Computed values

La2CuAu (R-3m), on the lattice of La2PtAu / r²SCAN+SOC / density of states within about 0.2 eV of the Fermi energy: 1.539 states/eV per atom / Fermi-surface average of v$_F$: 1.803 10⁵ m/s
ordered Sr$_2$OI$_{1.5}$Br$_{0.5}$ (Cm, #8) / PBEsol (remark: doubtful) / m$_e$*: 0.53 m₀